First-principles data

MgHfPtZn (P-42m) by HSE06 (remark: doubtful: it includes the strain energy of another functional's geometry) => energy of formation -0.7 eV per atom
Ir7Cd (Fm-3m, No. 225) by PBEsol => longitudinal speed of sound in a polycrystal 5.203 km/s, transverse speed of sound in a polycrystal 2.884 km/s, elastic Debye temperature 392.4 K
SeOCl2 (Pca2_1, No. 29) by TASK => calculated smallest direct gap 4.276 eV
Zr3PtS6Se2 (P3m1) by HSE06 => calculated band gap 1.0 eV
In2Ga2AlSb5 (C2, No. 5) by HSE06 => energy of formation -0.2 eV per atom
Cs2SnPbSe6 (P1, No. 1), biaxially strained by -1% in the (001) plane by PBEsol (remark: doubtful) => hole mass (harmonic mean over directions) 1.607 m_e
Fe2Pt2PdMn2Ni (C2/m, No. 12) by PBEsol => volume 13 Å³ per atom
U2Fe3Si (P63/mmc) by LDA (VWN) => calculated band gap 0.0 eV